First-principles data

We ran r2SCAN on LiTcN2 (P63/mmc) and found that its crystallographic density D$_x$ is 6.12 g/cm^3, its energy above the lowest-energy combination of other phases is -175 meV atom⁻¹ and its atomization energy per atom is 4.94 eV per atom.

We ran r²SCAN+rVV10 on Se$_4$SCl$_2$ (C2) and found that its crystallographic density D$_x$ is 3.67 g/cm^3, its energy above the lowest-energy combination of other phases is 53 meV atom⁻¹ and its atomization energy per atom is 2.50 eV per atom.

We ran r2SCAN on Li$_3$MgTaO$_5$ (P-1) and found that its crystallographic density D$_x$ is 5.42 g/cm^3, its energy above the lowest-energy combination of other phases is 20 meV atom⁻¹ and its atomization energy per atom is 5.60 eV per atom.

When MgMnS2 (Imm2) is calculated with r²SCAN+rVV10, the crystallographic density D$_x$ is 3.44 g/cm^3, the energy above the lowest-energy combination of other phases is 34 meV atom⁻¹ and the atomization energy per atom is 4.23 eV per atom.

We ran PBE on K$_5$Mn$_6$Sb$_6$ (Cmm2) and found that its crystallographic density D$_x$ is 4.07 g/cm^3, its energy above the lowest-energy combination of other phases is 90 meV atom⁻¹, its atomization energy per atom is 2.76 eV per atom and its DOS at the Fermi level is 0.35 per eV per atom.

We ran PBEsol on Ni3S2 (R32) and found that its crystallographic density D$_x$ is 6.22 g/cm^3 and its DOS at the Fermi level is 0.38 per eV per atom. In the lab, it shows a density of 5.87 g/cm³.

We ran r2SCAN on V$_2$As (I4/mmm) and found that its crystallographic density D$_x$ is 6.73 g/cm^3, its atomization energy per atom is 4.62 eV per atom and its DOS at the Fermi level is 0.69 per eV per atom. When V2As (phase not stated) is measured, the density is 6.39 g/cm³.

When Hg$_2$AuSe$_2$F (C2/m) is calculated with r²SCAN+D4, the crystallographic density D$_x$ is 8.58 g/cm^3 and the energy above the lowest-energy combination of other phases is 58 meV atom⁻¹.